First-principles data

[RPBE ΔSCF on r²SCAN+rVV10 geometries] clean Ru(0001) surface, surface Ru atom (bonded to 9 Ru, and to Cl and Ti of the adsorbate; 0.1 Å above the adsorbate-free surface's top heavy atom; one of 2 alike) beside the adsorbed product of the step TiCl3* → TiCl2* + Cl* (earlier: TiCl4 dissociates at its bond to Cl), θ = 0.99 nm⁻² (remark: its lab check passed, but had no case like this; the product may have lower forms): E_B(Ru 3d5/2) (E_F = 0, calibrated to one experimental line) = 279.75 eV, Ru 3d5/2 chemical shift referenced to the substrate's own Ru 3d5/2 line = -0.24 eV
[r²SCAN ΔSCF on r²SCAN+rVV10 geometries] bare RuAl(110), surface Ru atom (bonded to 6 Al and 4 Ru, and to N of the adsorbate; 0.2 Å above the adsorbate-free surface's top heavy atom; one of 2 alike) beside intact adsorbed SiMe2(NMe2)2, coverage 1.00 per nm² (remark: its lab check passed, but had no case like this; its calibration, in a metal, may not carry over): E_B(Ru 3d5/2) (E_F = 0, calibrated to one experimental line) = 278.83 eV